bare (0001) face of ruthenium, reaction HfCp(NMe2)3 → C11H22HfN3* + H* (by C-H scission; HfCp(NMe2)3 = (cyclopentadienyl)tris(dimethylamido)hafnium) at a full inhibitor layer of C6H6 (bound by C6H6 → C6H6*; 2.5 per nm²), less one molecule per cell,, simulation cell cross-section 1.57 nm² by r²SCAN+rVV10 (remark: not checked against measurements; an unconfirmed saddle; the inhibitors move aside, over an unknown barrier) => transition-state energy referenced to the reactants at infinite separation -0.84 eV, transition-state energy relative to the adsorbed state 0.70 eV, shift of the transition-state energy by the inhibitor, inhibited less uninhibited surface, each at its best site 2.21 eV
amorphous Al2O3 with 7.2 OH per nm², reaction O-[C3H9Si]* + AlMe2(OiPr) → O-AlMe(OiPr)* + [C3H9Si]Me (AlMe2(OiPr) = isopropoxodimethylaluminium) at a full inhibitor layer of (dimethylamino)trimethylsilane (bound by SiMe3(NMe2) + H* → SiC3H9* + C2H7N; 2.7 per nm²), 1.11 nm² cell by r²SCAN+rVV10 (remark: not checked against measurements; one patch of a glass that a learned potential made; the slab has a lower form) => transition-state energy referenced to the reactants at infinite separation 0.14 eV, transition-state energy relative to the adsorbed state 1.47 eV, reaction energy to the adsorbed products, relative to the separated reactants -0.76 eV, reaction energy from the separated reactants to the separated products -0.48 eV
amorphous SiO₂ (low density), reaction Si-O + HF → Si-F + H-O of one molecule with one Si-O bond, minimum over the sampled bonds of this type by r²SCAN on r²SCAN+rVV10 geometries (remark: barely checked against measurements; the glass is a bond-switching model; probably about 0.2 eV too low, to judge by coupled cluster on molecules; the attacked bond doesn't fully break) => reaction barrier measured from the free molecule and the empty glass 0.46 eV
bare (110) face of tungsten, reaction Ta(NMe2)5 → Ta(NMe2)4* + NMe2* (Ta(NMe2)5 = pentakis(dimethylamido)tantalum) at a full inhibitor layer of bis(dimethylamino)dimethylsilane (bound by SiMe2(NMe2)2 → SiC4H12N* + C2H6N*; 1.3 per nm²), less one molecule per cell,, simulation cell cross-section 1.48 nm² by optB88-vdW//r²SCAN+rVV10 (remark: not checked against measurements) => transition-state energy referenced to the reactants at infinite separation -0.05 eV, shift of the transition-state energy by the inhibitor, inhibited less uninhibited surface, each at its best site 1.90 eV, reaction energy to the adsorbed products, relative to the separated reactants -1.72 eV
amorphous TiO₂ with 4.1×10¹⁴ OH/cm², reaction O-H* + TiCl4 → O-TiCl3* + HCl at a full inhibitor layer of butanethiol (bound by BuSH + OH* → C4H9S* + H2O; 2.7 per nm²), less one molecule per cell,, simulation cell cross-section 1.46 nm² by r²SCAN+rVV10 (remark: not checked against measurements; a higher saddle may lie on the way; an unconfirmed saddle; one patch of a glass that a learned potential made) => transition-state energy referenced to the reactants at infinite separation -0.62 eV, transition-state energy relative to the adsorbed state 0.91 eV, shift of the transition-state energy by the inhibitor, inhibited less uninhibited surface, each at its best site 0.45 eV
amorphous HfO₂ with 6.7×10¹⁴ OH/cm², reaction O-H* + Hf(NMe2)4 → O-Hf(NMe2)3* + HNMe2 (Hf(NMe2)4 = tetrakis(dimethylamido)hafnium) at a full inhibitor layer of butylphosphonic acid (bound by BuPO3H2 + OH* → PC4H10O3* + H2O; 3.3 per nm²), simulation cell cross-section 1.19 nm² by optB88-vdW//r²SCAN+rVV10 (remark: not checked against measurements; from a constrained structure, not a true saddle; one patch of a glass that a learned potential made) => transition-state energy referenced to the reactants at infinite separation 1.34 eV, transition-state energy relative to the adsorbed state 2.39 eV, shift of the transition-state energy by the inhibitor, inhibited less uninhibited surface, each at its best site 3.36 eV
Si(100)-2×1 with the dangling bond of every dimer atom saturated by one Cl, etch step (*Si)2(*SiCl)Si• + COF2(g) → (*Si)2(*SiCl)SiF + COF(g) (the dangling bond taking F from COF2), supercell cross-section 1.18 nm² by r²SCAN+rVV10 (remark: this method missed its lab check on barriers; semilocal DFT tends to lower or remove radicals' barriers) => ΔE‡ measured from the separated reactants 0.90 eV, reverse barrier from the adsorbed products 1.53 eV
a-Si₃N₄ with 4.3 NH₂/nm² and 4.3 NH/nm², reaction N-[C2H6ClSi]* + Hf(NMe2)4 → N-Hf(NMe2)3* + [C2H6ClSi]NMe2 (Hf(NMe2)4 = tetrakis(dimethylamido)hafnium) at a full inhibitor layer of dichlorodimethylsilane (bound by SiMe2Cl2 + H* → SiC2H6Cl* + HCl; 2.6 per nm²), less one molecule per cell,, simulation cell cross-section 1.16 nm² by optB88-vdW//r²SCAN+rVV10 (remark: not checked against measurements; a higher saddle may lie on the way; an unconfirmed saddle; its edge-sharing tetrahedra may be unusually reactive; one patch of a glass that a learned potential made; the slab has a lower form) => transition-state energy referenced to the reactants at infinite separation 1.91 eV, transition-state energy relative to the adsorbed state 3.05 eV